First-principles data

| Crystal | Case | Method | Remark | IR int. loss (normalized per cell, height-matched single line) [km/mol] |
|---|---|---|---|---|
| amorphous SiO2 with 4.1 OH/nm² | loss peak (mostly the rock of CH3 bonded to N) in the infrared difference spectrum (after less before, reacting groups only, field normal to the surface, 20 cm-1 line width) of the step (O)2Hf(NEtMe)2* + H2O → (O)2Hf(NEtMe)(OH)* + HNEtMe (earlier: Hf(NEtMe)4 binds at O-H and loses NEtMe as HNEtMe, then the grafted group loses NEtMe as HNEtMe to another O-H), computational cell 1.5 nm² in area | r2SCAN+rVV10 | not checked against measurements; one small patch, and a learned potential made the glass; the product may have lower forms | 31 |